DFT results

Task: estimate the r2SCAN result for Ce3NiS6 (Cmc21).
Answer: nearest neighbours (Ni–S) 2.29 Å and nearest neighbours (Ce–S) 2.78 Å

Q: What does r2SCAN+U give for Na<sub>2</sub>CuFeO<sub>4</sub> (#10)?
A: The nearest neighbours (Cu–O) is 2.03 Å, the nearest neighbours (Fe–O) is 2.05 Å and the nearest neighbours (Na–O) is 2.33 Å.